Computed values

Crystal, Symmetry, Case, Functional, Surface energy per unit area [J m⁻²]
Zr3AuIn2, P4/mmm, "(103) surface, ending in Zr3AuIn2 over Zr3AuIn2", r2SCAN, 1.42
tetragonal CuMnFeS4(110) slab, "P4122, tetragonal", "terminated by half a plane of Cu, with Mn2Fe2S8 beneath", r2SCAN, 0.48
tetragonal ZrNi2Al5(114) slab, "I4/mmm, tetragonal", "terminated by 2 Al, with Ni beneath", r2SCAN, 1.76
NaNdSe2, R-3m, "(10-11) surface, ending in half a plane of Na over Se", r2SCAN+rVV10, 0.76